crystal  case  functional  remark  distance of closest approach (at 1 eV) [Å]  distance of closest approach (at 3 eV) [Å]  distance of closest approach (at 10 eV) [Å]  distance of closest approach (at 30 eV) [Å]  distance of closest approach (at 100 eV) [Å]  distance of closest approach (at 300 eV) [Å]
free pair of neutral beryllium and technetium atoms  lowest electronic state found, head-on collision, by centre-of-mass energy  scalar-relativistic CCSD(T)  not checked against measurements  1.623  1.472  1.237  1.005  0.759  0.544